According to HISS, Zn₂RuLa₃ (space group P4/mmm) (ε_biax = -2.4% in the (001) plane) has an electronic density of states near the Fermi level (within about 0.2 eV) of 0.765 states/eV per atom, an energy relative to the unstrained structure of 7.474 meV/atom and an average in-plane normal stress (+ tensile, − compressive) of -2.105 GPa. At the HSE06 level, Co₃AlCa₄O₁₀ (space group Cm) shows a net magnetization of 0.44 μB per atom. At the PBEsol+D3(BJ)-ATM level, lutetium orthoniobate (LuNbO₄) (space group F4̄3m) (remark: doubtful) shows a directionally averaged hole effective mass (harmonic mean) of 1.894 m₀. At the optB88-vdW level, BaMgZn2Ga2 (space group P-3m1) (remark: doubtful: it includes the strain energy of another functional's geometry) shows a formation energy of -0.34 eV per atom.